First-principles data

At the ωB97X-D3(BJ) level, gaseous SeMe(NCO) (name: (isocyanato)(methyl)selenium) shows a stockholder (Hirshfeld) charge on Se of 0.15 e, a methyl ligand Hirshfeld charge q(Me) of 0.04 e and a Hirshfeld charge on the isocyanato ligand of -0.20 e.
According to ωB97X-D3(BJ), gaseous SeCl2⁺ (doublet, cation of: selenium dichloride) has a stockholder (Hirshfeld) charge on Se of 0.63 e, a Hirshfeld charge on each Cl atom of 0.19 e, a Hirshfeld spin density on Se of 0.66 and a per-atom Cl Hirshfeld spin population of 0.17.
According to ωB97X-D3(BJ), gaseous Se(SH) (name: (sulfanyl)selenium) has a stockholder (Hirshfeld) charge on Se of -0.06 e, a sum of Hirshfeld atomic charges over the SH fragment of 0.06 e, a Hirshfeld spin density on Se of 0.74 and a Hirshfeld spin population on the sulfanyl ligand of 0.25.
According to ωB97X-D3(BJ), gaseous SeEtCl (name: chloro(ethyl)selenium) has a stockholder (Hirshfeld) charge on Se of 0.09 e, a Hirshfeld charge on the ethyl group of 0.02 e and a stockholder (Hirshfeld) charge on Cl of -0.11 e.
According to ωB97X-D3(BJ), gaseous Se(SiH3)⁺ (triplet, cation of: (silyl)selenium) has a stockholder (Hirshfeld) charge on Se of 0.57 e, a total charge of the silyl moiety in the Hirshfeld scheme of 0.42 e, a Hirshfeld spin density on Se of 1.85 and a sum of Hirshfeld atomic spin populations over the silyl ligand of 0.14.
At the ωB97X-D3(BJ) level, gaseous SeCl4⁻ (doublet, anion of: selenium tetrachloride) shows a stockholder (Hirshfeld) charge on Se of 0.29 e, a Hirshfeld charge on each Cl atom of -0.32 e, a Hirshfeld spin density on Se of 0.48 and a per-atom Cl Hirshfeld spin population of 0.13.
At the ωB97X-D3(BJ) level, gaseous SeH(SiH3)⁻ (doublet, anion of: hydrido(silyl)selenium) (remark: the ion is at best metastable) shows a stockholder (Hirshfeld) charge on Se of -0.47 e, a Hirshfeld partial charge on the terminal hydrogen bound to the central selenium of -0.01 e, a total charge of the silyl moiety in the Hirshfeld scheme of -0.51 e, a Hirshfeld spin density on Se of 0.30, a net Hirshfeld spin population at the lone H ligand of the central Se of 0.01 and a sum of Hirshfeld atomic spin populations over the silyl ligand of 0.69.
According to ωB97X-D3(BJ), gaseous Se(NH2)2 (name: diamidoselenium) has a stockholder (Hirshfeld) charge on Se of 0.12 e and a charge on each amido ligand (Hirshfeld) of -0.06 e.
According to ωB97X-D3(BJ), gaseous SeBr3⁻ (singlet, anion of: selenium tribromide) has a stockholder (Hirshfeld) charge on Se of 0.05 e, a least positive Hirshfeld partial charge among the bromine atoms of -0.45 e and a maximum Br partial atomic charge (Hirshfeld) of -0.15 e.
At the ωB97X-D3(BJ) level, gaseous SeHCl⁻ (doublet, anion of: chlorohydridoselenium) shows a stockholder (Hirshfeld) charge on Se of -0.38 e, a stockholder (Hirshfeld) charge on H of 0.00 e, a stockholder (Hirshfeld) charge on Cl of -0.62 e, a Hirshfeld spin density on Se of 0.68, a Hirshfeld spin density on H of 0.01 and a Hirshfeld spin density on Cl of 0.30.
At the ωB97X-D3(BJ) level, gaseous SeCl(SH)⁺ (doublet, cation of: chloro(sulfanyl)selenium) shows a stockholder (Hirshfeld) charge on Se of 0.50 e, a stockholder (Hirshfeld) charge on Cl of 0.14 e, a sum of Hirshfeld atomic charges over the SH fragment of 0.36 e, a Hirshfeld spin density on Se of 0.56, a Hirshfeld spin density on Cl of 0.10 and a Hirshfeld spin population on the sulfanyl ligand of 0.34.
According to ωB97X-D3(BJ), gaseous SeOF4⁻ (doublet, anion of: tetrafluorooxoselenium) has a stockholder (Hirshfeld) charge on Se of 0.55 e, a stockholder (Hirshfeld) charge on O of -0.43 e, a Hirshfeld charge on each F atom of -0.28 e, a Hirshfeld spin density on Se of 0.35, a Hirshfeld spin density on O of 0.02 and a per-atom F Hirshfeld spin population of 0.16.